DFT results

* amorphous InGaZnO4, Ga atom (bonded to 4 O; 2.96 Å from the defect) at an O vacancy holding one H (charge -1; as H on metal; the missing O was bonded to 3 In and 1 Ga; nearest metals In at 1.6 Å, In at 1.8 Å, In at 2.2 Å, Zn at 3.5 Å and Ga at 3.6 Å): r²SCAN (remark: not checked against measurements; a learned potential made the glass; metals trap two of the electrons, and in HSE06 such forms are almost never as stable as charge +1; without the cell's charged background, about 0.2 eV higher per unit of positive charge; with the core hole its sign may differ) initial-state Ga 1s binding-energy shift (relative to its element's mean in the defect-free film) -0.28 eV, initial-state Ga 1s binding-energy shift (relative to the same atom without the defect) -0.10 eV